Calculated properties

crystal, space group, theory, formation energy [eV/atom]
RbTeO₄F, "P1̄, no. 2", DFT (PBEsol), -0.99
MgPd₂Ga, "Fm3̄m, no. 225", WC, -0.72